First-principles data

According to rMS-RPBEl, In8AuCu3 in No. 221 (remark: doubtful) has an enthalpy of mixing ΔH_mix from the Fm-3m end members AuIn2 and CuIn2 of -1.173 meV per atom.
At the DFT-PBEsol level, CuAu3In8 in Pm-3m (remark: doubtful) shows an enthalpy of mixing ΔH_mix from the Fm-3m end members AuIn2 and CuIn2 of -2.825 meV per atom.